Calculated properties

We ran RPBE on rescaled r2SCAN geometries on cleavage through a sheet of O on Si sites in the (111) plane of cobalt disilicide (CoSi2) (Fm-3m) (fluorite (C1) structure, 2.05 O atoms/nm², i.e. 1 per 4 primitive cells of the cleavage plane, no net charge in the cell, fracture between atomic planes separated by 1.53 Å, both surfaces terminated by Si) (remark: not checked against measurements; may be of another magnetic state) and found that its change in the rigid work of separation per O atom (from the pure crystal's) is -1.44 eV, its peak traction (in rigid separation, estimated at r2SCAN's peak opening) is 21.3 GPa and its relative change in the peak traction (from the pure crystal's, estimated at r2SCAN's peak opening) is -15.3 %.